NaAlGe (P4/nmm), (100) surface, 6.3 Å film
functional: PET-MAD-S 1.6 (machine-learned potential)
surface energy: 0.63 J/m2

ZrNbN2 (P-3m1), neutral Zr vacancy, 32-atom cell, from the pure elements
functional: GGA-PBE
formation energy: 2.91 eV

Ta2WMoS8 (Pmm2), neutral O interstitial, 24-atom cell, from the pure elements
functional: PBE+D3(BJ)
remark: doubtful: the cell, or its vacuum, may be too small for this result
formation energy: -0.50 eV

NbPt₂(010) (Immm, #71), slab thickness = 4.0 Å
functional: GGA-PBEsol
remark: doubtful
electronic density of states near the Fermi level (within about 0.2 eV): 0.783 states/eV per atom

Mg4TeSe3 (R3m), (11-20) surface, 10.8 Å film
functional: GGA-PBE
conduction band minimum below the vacuum level: 3.50 eV

beta-manganese(IV) oxide (P4₂/mnm, #136), neutral Va(O), supercell of 24 atoms
functional: GGA-PBEsol
mean outward displacement of first-shell atoms from the defect site: 0.082 Å
maximum change in position of a host atom: 0.148 Å

ordered Mg₀.₆Zn₀.₄O(001) (Immm, #71), slab thickness = 7.5 Å
functional: PBE+D3(BJ)
remark: doubtful: it includes the strain energy of another functional's geometry
surface energy: 2.55 J/m2

ordered Ge₀.₇₅Sn₀.₂₅(101̄0) (P3̄m1, #164), d_slab = 10.8 Å, hydrogen termination
functional: GGA-PBE
conduction band minimum below the vacuum level: 3.99 eV

W2S3Se (P3m1), V substituting for W (next to 6 S), 12.5% V
functional: PBE+D3(BJ)
length of lattice vector a: 3.189 Å
c: 12.11 Å
average distance from the impurity site to the 6 nearest atoms: 2.364 Å
relative variation of the volume per atom: -1.018 %

ordered In₀.₈Al₀.₂As₀.₄P₀.₄Sb₀.₂ (C2, #5)
functional: GGA-PBEsol
calculated electronic band gap: 0.33 eV

TiPdSi₂ (Pmn2₁, #31)
functional: PW91
remark: doubtful: it includes the strain energy of another functional's geometry
formation enthalpy: -0.48 eV atom⁻¹

ordered W₀.₇₅Mo₀.₂₅Se₂ (Pmm2, #25), neutral Va(W) (site 3 of 3), supercell of 24 atoms
functional: GGA-PBE
remark: doubtful: the moment doesn't fit the electron count, so bands are partly filled on this k-mesh
total spin magnetic moment of the cell: 0.721 μ_B
largest single-site spin moment (m_max): 0.141 μ_B

rutile vanadium(IV) oxide (P4₂/mnm, #136), Fe(V), +1.6% biaxial strain in the (001) plane, 1/8 doping
functional: GGA-PBEsol
remark: doubtful
length of lattice vector a: 4.612 Å
c: 2.733 Å
average distance from the impurity site to the 6 nearest atoms: 1.914 Å
relative variation of the volume per atom: -1.526 %

tetragonal WO3 (P4/ncc), neutral Cu interstitial, 32-atom cell
functional: GGA-PBEsol
maximum change in position of a host atom: 0.330 Å

Sr₂HfSnO₆ (I4/m, #87)
functional: rSCAN
formation enthalpy: -3.15 eV atom⁻¹

BaRuNiAs₂ (I4̄m2, #119), neutral Va(Ru), 25-atom supercell, referenced to the pure elements
functional: r²SCAN
formation energy: 0.59 eV